## B5Bi2As2Sb in R3m
DFT (PBEsol) results
elastic tensor component C13: 36.63 GPa
elastic tensor component C33: 250.7 GPa
elastic tensor component C44: 75.40 GPa
VRH Poisson's ratio: 0.182
longitudinal sound velocity vl (polycrystalline): 5.463 km s⁻¹
transverse acoustic velocity vT in polycrystalline form: 3.407 km s⁻¹

## trigonal Cd3Mg3S5Se in No. 156
DFT (PBEsol) results
elastic tensor component C13: 42.13 GPa
elastic tensor component C33: 85.15 GPa
elastic tensor component C44: 15.19 GPa
VRH Poisson's ratio: 0.366
longitudinal sound velocity vl (polycrystalline): 4.638 km s⁻¹
transverse acoustic velocity vT in polycrystalline form: 2.135 km s⁻¹

## rhombohedral Sn2AuSb in No. 166
DFT (PBEsol) results
elastic tensor component C13: 62.74 GPa
elastic tensor component C33: 86.16 GPa
elastic tensor component C44: 44.78 GPa
intraband plasma frequency ωp (isotropic average): 7.686 eV
Drude plasma energy ħω_p along the c axis: 7.890 eV
⟨ρλ⟩ (orientational average): 10.46 10⁻¹⁶ Ω m²

## YScAlN3 in P3m1
LAK results
elastic tensor component C13: 90.88 GPa
elastic tensor component C33: 445.0 GPa
elastic tensor component C44: 126.4 GPa
VRH Poisson's ratio: 0.254
longitudinal sound velocity vl (polycrystalline): 8.694 km s⁻¹
transverse acoustic velocity vT in polycrystalline form: 4.994 km s⁻¹

## tetragonal AgCaSbO4 in No. 82
r2SCAN meta-GGA results
elastic tensor component C13: 39.65 GPa
elastic tensor component C33: 30.44 GPa
elastic tensor component C44: 4.06 GPa
VRH Poisson's ratio: 0.447
longitudinal sound velocity vl (polycrystalline): 3.093 km s⁻¹
transverse acoustic velocity vT in polycrystalline form: 0.957 km s⁻¹

## trigonal Rh9CrTa2 in No. 164
DFT (PBEsol) results
elastic tensor component C13: 145.6 GPa
elastic tensor component C33: 552.5 GPa
elastic tensor component C44: 150.1 GPa
highest spin magnetic moment among all atomic sites: 1.652 μB
VRH Poisson's ratio: 0.252
longitudinal sound velocity vl (polycrystalline): 6.158 km s⁻¹

## trigonal ScLiTe2 in No. 164
DFT (PBEsol) results
elastic tensor component C13: 18.75 GPa
elastic tensor component C33: 63.06 GPa
elastic tensor component C44: 28.57 GPa
VRH Poisson's ratio: 0.214
longitudinal sound velocity vl (polycrystalline): 3.826 km s⁻¹
transverse acoustic velocity vT in polycrystalline form: 2.307 km s⁻¹

## trigonal GaBaPO in No. 156
DFT (PBEsol) results
elastic tensor component C13: 44.52 GPa
elastic tensor component C33: 93.46 GPa
elastic tensor component C44: 32.90 GPa
VRH Poisson's ratio: 0.297
longitudinal sound velocity vl (polycrystalline): 4.668 km s⁻¹
transverse acoustic velocity vT in polycrystalline form: 2.507 km s⁻¹